Computed values

formula	space group	system	theory	electron affinity χ [eV]
SrMoO4	Cmcm	(100) surface, 3.8 Å film	HSE12	2.15
Pb3Se5Sn2	R-3m	(11-20) surface, 8.5 Å film	DFT-LDA	3.90